Calculations on a surface Ti atom (bonded to H and 8 Si, and to P of the adsorbate; level with the adsorbate-free surface's top heavy atom) beside reacted PH3 (split into PH2 (on Si and Ti) and H (on Si and Ti)) on bare C54-TiSi2(001) (coverage 0.64 per nm²) with r2SCAN+rVV10 (remark: the thin slab distorts; the surface is metastable, as it has a lower form; other products may be lower) yield a bond length Ti-H of 1.99 Å, a shortest bond length Ti-Si of 2.58 Å, a longest bond length Ti-Si of 3.06 Å and a bond length Ti-P (to the adsorbate) of 2.55 Å.